First-principles data

Q: What does r²SCAN+D3(BJ) give for Br4CaI2Th (No. 5)?
A: The density is 4.522 g/cm³, the mean distance to the nearest neighbour is 2.904 Å, the lattice constant a is 7.179 Å, the lattice constant b is 12.52 Å, the lattice constant c is 7.172 Å and the β of the conventional cell is 105.5 °.

Q: What does DFT (r2SCAN) give for D022-Al3Mg?
A: The density is 2.523 g/cm³, the mean distance to the nearest neighbour is 2.893 Å, the lattice constant a is 4.092 Å, the lattice constant c is 8.275 Å and the mean distance from the Mg site to its 12 nearest neighbours is 2.904 Å.